| Formula | Space group | System | Functional | Result | experiment |
|---|---|---|---|---|---|
| V₂W₄C₃N₃ | P3m1, no. 156 | on the lattice of Nb2W4C3N3 | r2SCAN | bulk modulus 261 GPa | - |
| S | C2/m | - | GW (G0W0 from HSE06) | computed band gap 2.0 eV | S (Fddd): band gap = 2.6 eV (300 K) |